Computed values

* tetragonal Ta₂Be [#140]: r2SCAN meta-GGA volume 14.8 Å³ per atom
* tetragonal Ti₂Sn₃O₁₀ [#113]: r2SCAN+rVV10 volume 11.3 Å³ per atom